First-principles data

[HSE06] BaAg₂SnS₂Se₂ (C2, no. 5), phosphorus-for-selenium substitution (P(Se)), site fraction 1/8 (remark: doubtful: it includes the strain energy of another functional's geometry): substitution energy = 2.03 eV
[r²SCAN] TaMo₃S₄Te₄ (Pm, no. 6), bismuth-for-tellurium substitution (Bi(Te)) (site 3 of 4), site fraction 1/8 (remark: doubtful: it includes the strain energy of another functional's geometry): substitution energy = 1.15 eV
[LDA] Al₆C₃N₂ (R3̄m, no. 166), iridium-for-aluminum substitution (Ir(Al)) (next to 1 N), site fraction 1/24 (remark: doubtful: it includes the strain energy of another functional's geometry): substitution energy = 3.84 eV
[LDA] RbPO3 (P21/c), K substituting for Rb, 1 in 8 (remark: doubtful: it includes the strain energy of another functional's geometry): substitution energy = 0.00 eV
[PET-OMat-S (machine-learned potential)] Mg₂MoPd₉ (P4/mmm, no. 123), indium-for-magnesium substitution (In(Mg)), site fraction 1/8: substitution energy = 0.16 eV
[BLYP] Y₆RuIn₂ (P31m, no. 157), cadmium-for-indium substitution (Cd(In)), site fraction 1/6 (remark: doubtful: it includes the strain energy of another functional's geometry): substitution energy = 0.24 eV
[r2SCAN+SOC] Zr₂Ti₃NbN₆ (P3m1, no. 156), bismuth-for-zirconium substitution (Bi(Zr)) (site 1 of 2), site fraction 1/8: substitution energy = 8.22 eV
[HSE06] boron monoselenide (BSe), gallium-for-boron substitution (Ga(B)) in a sheet, site fraction 1/32 (remark: doubtful: it includes the strain energy of another functional's geometry): substitution energy = 0.30 eV